Calculated properties

| formula | symmetry | theory | result |
|---|---|---|---|
| tetragonal Rh2MnSc | #123 | PBEsol | C12 109.8 GPa; C13 129.2 GPa; C33 265.6 GPa; C44 90.07 GPa; maximum site-projected spin moment 3.595 μB; magnetocrystalline anisotropy K per atom (K > 0 for an easy axis) -0.071 meV atom⁻¹ |
| Mn2CoGe | P4/mmm | PBEsol | C12 163.2 GPa; C13 158.8 GPa; C33 318.0 GPa; C44 130.9 GPa; maximum site-projected spin moment 2.204 μB; orbital moment of the most magnetic element 0.020 μB |